Simulation summary

When AlInGa₆Te₄Se₄ (P1) is calculated with rev-vdW-DF2, the formation energy referenced to the Cm phases of InGa₃Te₂Se₂ and AlGa₃Te₂Se₂ is -0.148 meV/atom.